compound, space group, case, method, result
SrMgPd2, R-3m, -, DFT (PBEsol), calculated band gap 0.00 eV
Pb2SnSTe2, P3m1, "+1.6% biaxial strain in the (0001) plane, other dimensions held", DFT (PBEsol), calculated smallest direct gap 0.285 eV
Na2TlPSe4, "I-42m, tetragonal", -, HSE06 hybrid DFT, electron effective mass 1.84 m_e
Zr2CN4, "P-3m1, trigonal", -, DFT (PBEsol), formation energy -1.18 eV/atom
Mg9InSi2, "P4/mmm, tetragonal", -, DFT (PBEsol), bulk modulus 49 GPa
Cd3Y6Al2In, "Immm, orthorhombic", -, HSE06 hybrid DFT, density of states within about 0.4 eV of the Fermi level 0.492 states/eV per atom
TiCoGe, "P-62m, hexagonal", +1.2% biaxial strain in the (0001) plane, PET-OMat-S (machine-learned potential), "energy relative to the unstrained cell 2.462 meV/atom; mean in-plane stress, positive in tension 2.410 GPa"
RbTlPb2Cl6, "R3, rhombohedral", -, r2SCANh, calculated smallest direct gap 3.963 eV